crystal, symmetry, system, method, remark, result, measured
ordered Ga0.25Al0.75Sb0.25As0.75, R3m, under uniaxial strain of -2.4% in the [1-100] direction, DFT-PBEsol, -, "total energy per atom referenced to zero strain 4.376 meV/atom; uniaxial stress (+ tensile, − compressive) -2.382 GPa", -
NaGaTe2, I4/mcm, -, DFT-HSE06, without LO-TO splitting, ω_max(Γ) 233 cm-1, -
Ta3Rh5, Cmmm, +1.6% equibiaxial strain in (001), MACE-MPA-0 (machine-learned potential), -, average volume per atom 15.7 Å³ per atom, -
Ga2AlP2As, Imm2, -, mBEEF, -, average volume per atom 21.2 Å³ per atom, -
Fr2AsOClF4, I4mm, -, PET-MAD-S 1.6 (machine-learned potential), -, average volume per atom 22.5 Å³ per atom, -
ordered Cd0.625Hg0.375Se0.5Te0.5, R3m, -, MACE-MPA-0 (machine-learned potential), -, ΔH_f -0.41 eV atom⁻¹, -
MgIrSb, F-43m, -, PET-OMat-S (machine-learned potential), without LO-TO splitting, ω_max(Γ) 262 cm-1, -
wurtzite BeS, P6_3mc, -, DFT-PBEsol, -, calculated bandgap 3.44 eV, BeS (F-43m): band gap 5.5 eV
ordered Hf0.5Zr0.5In0.5Ga0.5, P4mm, -, OFR2, -, ΔH_f -0.42 eV atom⁻¹, -
RuNi2Cu, P-6m2, -, r²SCAN+rVV10, -, "DOS near E_F (about ±0.2 eV) 0.991 states/eV per atom; average electron speed at the Fermi level 3.451 10⁵ m/s; intraband plasma frequency ω_p (isotropic average) 6.167 eV; intraband plasma energy for polarisation parallel to the basal plane 6.270 eV; Drude ħω_p (c-axis component) 5.954 eV; product of resistivity and electron mean free path, averaged over directions 6.449 10⁻¹⁶ Ω m²", -
Co2FePb, Fm-3m, -, DFT-HSE06, -, DOS near E_F (about ±0.2 eV) 0.384 states/eV per atom; spin polarisation in the vicinity of the Fermi level -42.52 %; G_H 56.02 GPa; E_VRH 139.9 GPa; elastic tensor component C11 151.0 GPa; elastic tensor component C12 63.52 GPa, -
GaAl2P3, P3m1, -2.4% equibiaxial strain in (0001), PET-MAD-S 1.6+D3(BJ) (machine-learned potential), -, "κ_l,avg (300 K) 57.67 W m⁻¹ K⁻¹; κ_L perpendicular to c at room temperature 64.84 W m⁻¹ K⁻¹; c-axis κ_lat at room temperature 43.34 W m⁻¹ K⁻¹; mean phonon thermal conductivity κ_ph at room temperature, excluding phonon-isotope scattering 59.38 W m⁻¹ K⁻¹", -
SrGeSO6, P312, -, DFT-HSE06, -, calculated bandgap 5.74 eV, -
PtAgCu2, P4mm, constrained to the NiAgCu2 lattice, DFT-PBEsol, -, average nearest-neighbor distance ⟨d_NN⟩ 2.468 Å; avg. NN distance at the Pt site (12 neighbors) 2.664 Å, -
ordered In2Si1.5Ge0.5O7, R-3m, -, MACE-MPA-0 (machine-learned potential), -, average volume per atom 10.1 Å³ per atom, -
Ta2ZrV2N5, P3m1, -, PET-OMAD-S (machine-learned potential), -, wavenumber of the lowest-lying optical phonon at the Brillouin zone centre (negative if imaginary) 78.73 cm-1, -
Ti2CuGe, P4/mmm, -, PET-OMat-S (machine-learned potential), -, average volume per atom 14.9 Å³ per atom, -
BaInGa2Ge, Imm2, -, DFT-PBEsol, without LO-TO splitting, ω_max(Γ) 208 cm-1, -
Ba3Sn2O7, Cmmm, +2% biaxial strain in the (001) plane, DFT-r2SCAN, -, cell length a 4.248 Å; c 4.057 Å; crystallographic density D_x 6.471 g/cm3; average nearest-neighbor distance ⟨d_NN⟩ 2.254 Å; shortest Ba nearest-neighbour distance 2.804 Å; longest Ba–neighbour distance in the first coordination sphere 2.961 Å, -
PbHgS2, P3m1, -, MS2, -, hole effective mass (harmonic mean over directions) 0.334 m_0, -
C54 TiSi2, -, under uniaxial strain of +2.4% in the [100] direction, DFT-r2SCAN, -, longest Si–neighbour distance in the first coordination sphere 2.832 Å; average Poisson strain -0.288 %, -
InBY4Sb6, Cm, -, vdW-DF-cx, -, DOS near E_F (about ±0.4 eV) 0.254 states/eV per atom, -
ScPt2In, P63/mmc, -, DFT-r2SCAN, -, DOS near E_F (about ±0.2 eV) 0.567 states/eV per atom, -
BaZnGa3, I-4m2, -, DFT-HSE06, -, average volume per atom 22.3 Å³ per atom, -
PbTe2, I4/mcm, -, GFN1-xTB (tight binding), -, average volume per atom 27.7 Å³ per atom, -
MoNi2Al, P4/mmm, -, SCAN, -, DOS near E_F (about ±0.2 eV) 0.765 states/eV per atom; average electron speed at the Fermi level 3.707 10⁵ m/s, -
Ti3Si, Pm-3n, -, DFT-PBEsol, -, wavenumber of the lowest-lying optical phonon at the Brillouin zone centre (negative if imaginary) 165.8 cm-1, -
ordered Hg0.5Cd0.5Se, Cm, pressure: 4 GPa, PET-OMat-S+D3(BJ) (machine-learned potential), without LO-TO splitting, ω_max(Γ) 211 cm-1, -
Zn3AsCl3, Pm, -, PET-OMAD-S (machine-learned potential), -, bulk elastic modulus 28 GPa, -
Nb2W, I4/mmm, -, DFT-r2SCAN, -, average volume per atom 17.2 Å³ per atom, -
La4SnSe3, I4/mmm, under uniaxial strain of -0.8% in the [100] direction, DFT-r2SCAN, -, wavenumber of the lowest-lying optical phonon at the Brillouin zone centre (negative if imaginary) 67.50 cm-1, -
SnTe2, R-3m, -, r²SCAN+D3(BJ), -, DOS near E_F (about ±0.2 eV) 0.533 states/eV per atom; average electron speed at the Fermi level 5.030 10⁵ m/s, -